When CaAg$_{2}$Ge$_{2}$ in I4/mmm, tetragonal is calculated with r2SCAN, the modulus of rigidity is 33 GPa and the elastic modulus (E) is 86 GPa.
When KMgSb in P4/nmm is calculated with r2SCAN+rVV10, the ΔE$_{f}$ is -0.74 eV per atom.